DFT (r2SCAN) predicts that NbTiCN in P3m1 (on the lattice of NbWCN) (remark: doubtful) has a phonon-limited resistivity at 300 K of 93.2 μΩ cm.
DFT-PBE gives Ag in Fm-3m (+1.5% biaxial strain in the (001) plane, other dimensions held) a resistivity times mean free path, ρλ (in the basal plane) of 8.806 10⁻¹⁶ Ω m², a resistivity times mean free path, ρλ (along c) of 8.813 10⁻¹⁶ Ω m², an energy relative to the unstrained cell of 4.427 meV/atom and a mean in-plane stress, positive in tension of 2.620 GPa.
EAM (force field) gives cubic MgPd in #221 (in the unit cell of MgAu) an elastic constant C11 of 53.93 GPa, an elastic constant C12 of 66.89 GPa and an elastic constant C44 of 52.20 GPa.
In experiments on unstrained AlSb (F-43m), the electron mass is 0.39 m_e (300 K). optB88-vdW gives cubic AlSb in #216 (ε_[111] = +2.25%, uniaxial) (remark: doubtful) an electron effective mass of 0.07 electron masses.
Experiment gives unstrained Pt (Fm-3m) a plasma energy of 5.1 eV and a plasma energy of 6.6 eV (300 K, infrared Drude fit). DFT (r2SCAN) predicts that face-centered cubic Pt (under biaxial strain of +1.5% in the (001) plane) has a density of states within about 0.2 eV of the Fermi level of 1.737 states/eV per atom, a mean Fermi velocity of 4.265 10⁵ m/s, a Drude plasma energy (mean over directions) of 8.813 eV, a Drude plasma energy (in the basal plane) of 8.799 eV, a Drude plasma energy (along c) of 8.841 eV and a resistivity times mean free path, ρλ (mean over directions) of 3.691 10⁻¹⁶ Ω m².
In the lab, GaAs (F-43m) shows a bulk modulus of 75 GPa (cubic). DFT-PBEsol gives zinc blende GaAs a bulk modulus of 69 GPa.
DFT-PBE gives tetragonal TiRhIrAl in #99 a formation energy of -0.91 eV per atom.
In experiments on unstrained BN (cubic (zincblende), F-43m), the band gap is 6.0 eV (indirect). GW (G0W0 from PBE) predicts that BN in F-43m (+2% biaxial strain in the (001) plane, other dimensions held) has a theoretical band gap of 5.64 eV.